Computed values

Compound  Theory  Remark  Result
Pb(111) on Si-ended La2SiO5(010) (X1 oxyorthosilicate structure)  r2SCAN+rVV10 with HSE06 band edges  -  electron barrier 2.22 eV
P2$_{1}$3 RuSi(110) with an I-42d CuAlTe$_{2}$(110) overlayer  r2SCAN+rVV10 with HSE06 band edges  -  valence offset (film less substrate) -0.50 eV; conduction offset (film less substrate) 0.91 eV
P42/mnm IrO2(110) on P4/nmm Ba2OTe(001)  r2SCAN+rVV10  -  shortest distance across 2.42 Å; interface dipole 2.52 eV
Hg0.5Cd0.5S/Zn0.4375Cd0.5625Se0.8125Te0.1875 on InP(001)  HSE06 + spin-orbit coupling  -  electron barrier from the first layer into the second 0.780 eV; hole barrier from the first layer into the second -0.485 eV; calculated first layer's gap 1.161 eV; calculated second layer's gap 1.455 eV
I4/mcm Nb5Ge3(110) on Pnma SrH2(100)  r2SCAN+rVV10  -  shortest distance across 1.92 Å; interface dipole 1.27 eV
P63/mmc BN(0001) on P4/nmm AcOCl(001)  r2SCAN+rVV10  -  work of separation 0.26 J/m²; shortest distance across 3.25 Å; interface dipole -0.22 eV
W(110)/Ca-terminated orthorhombic perovskite-structured CaTiO$_{3}$(010) stack  r2SCAN+rVV10  this method failed a lab check: a work of adhesion's change between two substrates  work of separation 1.56 J/m²; work of adhesion (at most twice the metal's surface energy) 1.56 J/m²; contact angle 127 degrees
Rh on BeTe(001)  r²SCAN  -  interface energy 0.35 J/m²
Si(100) with a Mo$_{3}$Si overlayer, with Li segregated at the interface  r2SCAN with HSE06 band edges  this method failed its lab check  electron barrier 0.51 eV; hole barrier 0.61 eV
a-ZrO$_{2}$/crystalline HfWN$_{2}$ interface, with 2 interfacial O atoms per nm²  r²SCAN  a learned potential made the glass; this method failed its lab check  effective work function 3.785 eV
Cmcm CaTi$_{2}$O$_{4}$(001) on R-3m CuInO$_{2}$(01-12)  r2SCAN+rVV10  this method failed a lab check: work of separation  work of separation 1.48 J/m²
Cmcm HfGe2(010) on P63/mmc Cd(0001)  r2SCAN+rVV10  -  work of separation 1.63 J/m²; shortest distance across 2.87 Å; contact potential 0.07 eV